Simulation summary

| formula | space group | case | functional | remark | net magnetic moment μ [μ_B/atom] |
|---|---|---|---|---|---|
| ScCuCr2S4 | P4/mmm | at 5 GPa | RPBE | - | 0.00 |
| ZnFeSe2 | P-4m2 | - | rev-vdW-DF2 | not the ground state | 0.98 |